Simulation summary

PBEsol ΔSCF on r²SCAN+rVV10 geometries gives a surface Ga atom (bonded to 5 O; 4.1 Å below the adsorbate-free surface's top heavy atom) beside reacted GaMe3 (split into C2H6Ga (on O) and CH3 (on Ga)) on bare amorphous InGaZnO4 (coverage 0.86 per nm²) (remark: its lab check passed, but had no case like this; one small patch, and a learned potential made the glass; other products may be lower) a Ga 2p3/2 core-level shift with respect to the substrate line of 0.20 eV.